Task: estimate the OFR2 result for a (101)-oriented surface of AsSc$_2$ (P4/nmm) (13.9 Å thick).
Answer: work function 3.04 eV